Fe4Ir intermetallic, film with its surfaces parallel to the (110) planes, approximately 9 Å thick, {310} in cubic notation by DFT-r2SCAN → net spin moment 2.56 Bohr magnetons per atom
yttrium rhodium gallium silicide (YRh2GaSi) [No. 129], (100) surface, film 4.1 angstroms in thickness by HISS → calculated energy gap 0.00 eV
V4CrMn3 intermetallic [No. 123] by DFT-PBEsol (remark: doubtful: the average over energy may be far from the value at the Fermi level itself, and can even change the other way) → electronic density of states near the Fermi level (within about 0.4 eV) 0.582 states/eV per atom
Al2AsGaN2 [No. 1], neutral arsenic monovacancy (site 1 of 2), calculated in a cell of 24 atoms by DFT-HSE06 → electronic density of states near the Fermi level (within about 0.4 eV) 0.107 states/eV per atom
barium iridium phosphide (BaIrP) [No. 64], (001) surface, film 15.4 angstroms in thickness by r2SCAN+SOC → electron work function 3.90 eV
tantalum boride (Ta3B2) [No. 127] by rMS-RPBEl → electronic density of states near the Fermi level (within about 0.4 eV) 0.274 states/eV per atom
LaMnIn5 intermetallic [No. 123], neutral lanthanum antisite on the manganese site, calculated in a cell of 28 atoms by DFT-r2SCAN → average outward displacement of the defect's nearest neighbors 0.203 Å, maximum change in position of a host atom 0.203 Å
Y2ScAu2 intermetallic [No. 127] by DFT-HSE06 → electronic density of states near the Fermi level (within about 0.2 eV) 1.116 states/eV per atom